Simulation summary

Within RPBE//rev-vdW-DF2, the reaction Si3H8* → SiH3SiH2* + SiH3* on Si-terminated Mo3Si(110) precovered with 17.0 O per nm² (1.35 nm² cell) (remark: the layer has a lower arrangement that the search missed; the surface itself rearranges; the program warned about an electronic state; counts from the reactant's rearranged layer; the top may be too high, as its layer is in a higher form than the reactant's; the search may have missed a lower arrangement of the layer; may include a further rebuilding of the surface; no saddle, and the path may rise further) is found to have an Ea,app along the proposed path (gas-phase reactant as reference) of 3.59 eV.
Within RPBE//rev-vdW-DF2, the dissociation of adsorbed HCl into adsorbed Cl and H on Al-terminated NiAl(100) (remark: probably too high; no saddle, as the path falls straight to the products; a reactant or product has no intact minimum) is found to have an Ea,app along the proposed path (gas-phase reactant as reference) of -0.12 eV.
Within r2SCAN+rVV10//rev-vdW-DF2, chlorine transfer to the surface (SiCl4* → SiCl3* + Cl*) on Si-terminated C54-TiSi2(111) with an initial Ti adatom density of 17.6 nm⁻² (1.36 nm² cell) (remark: the same calculation in rev-vdW-DF2 missed its lab check on clean surfaces' barriers; may include the slab's own magnetism; no saddle, as the path falls straight to the products; a reactant or product has no intact minimum; further bonds break past the saddle) is found to have an Ea,app along the proposed path (gas-phase reactant as reference) of -0.58 eV.
the Si2H6* → 2 SiH3* step on WSi2(112) (tetragonal, Si-terminated) at an Cl precoverage of 8.0 atoms per nm² (1.24 nm² cell) was studied in rev-vdW-DF2 (remark: this method missed its lab check on clean surfaces' barriers; the layer has a lower arrangement that the search missed; the surface itself rearranges; may include a further rebuilding of the surface; no saddle, and the path may rise further), where its Ea,app along the proposed path (gas-phase reactant as reference) equals 2.58 eV.
the reaction Cu(Me-amd)* → Cu(CH3NC(CH3)NCH2)* + H* on Al-terminated θ-CuAl2(001) precovered with 15.7 Al per nm² (1.46 nm² cell, Me-amd: N,N'-dimethylacetamidinate) was studied in RPBE//rev-vdW-DF2 (remark: the surface itself rearranges; no saddle was found on the path), where its Ea,app along the proposed path (gas-phase reactant as reference) equals -2.03 eV.
Within optB88-vdW//rev-vdW-DF2, the dissociation of adsorbed SiH2F2 into adsorbed SiHF2 and H on Rh(100) (remark: the same calculation in rev-vdW-DF2 missed its lab check; it probably has a faster way to split; no saddle was found on the path; a reactant or product has no intact minimum) is found to have an Ea,app along the proposed path (gas-phase reactant as reference) of -0.27 eV.
Within RPBE//rev-vdW-DF2, dissociation of adsorbed AlCl3 into AlCl2* and Cl* on Al-terminated Al3Ti(110) bearing 3.6 CH3CH(CH3)O per nm² (1.4 nm² cell) (remark: the layer rearranges into a higher form than its reference, and a lower one may exist; no saddle was found on the path; the top lies below the separated reactants or products) is found to have an Ea,app along the proposed path (gas-phase reactant as reference) of 0.08 eV and a ΔE_max of the proposed path (covered − clean surface, gas-phase reference) of 1.05 eV.
Within r2SCAN+rVV10//rev-vdW-DF2, the reaction AlH3(N(CH3)3)* → AlH3* + N(CH3)3* on Al/Co-terminated CoAl(110) precovered with 6.6 Cl per nm² (0.91 nm² cell) (remark: the same calculation in rev-vdW-DF2 missed its lab check on clean surfaces' barriers; no saddle was found on the path; the slab's lower magnetic state isn't used) is found to have an Ea,app along the proposed path (gas-phase reactant as reference) of -1.98 eV.